DFT results

formula & symmetry & method & result \\
\hline
monoclinic AgCoCl4 (silver cobalt chloride) & P2/c & r²SCAN+U+rVV10 & electron effective mass perpendicular to the ab plane 1.4 m0; m_e*[100] 4.9 m0; electron effective mass along b 6.1 m0 \\
Ta3FeRu2 & Cmmm & r²SCAN & local magnetic moment on Fe 2.16 Bohr magnetons; local magnetic moment on Ru 0.13 Bohr magnetons \\